Computed values

crystal & symmetry & method & atomic volume [Å³/atom] \\
\hline
NbS$_{2}$Br$_{2}$ & P$\bar{1}$, triclinic & r2SCAN+D3(BJ)-ATM & 25 \\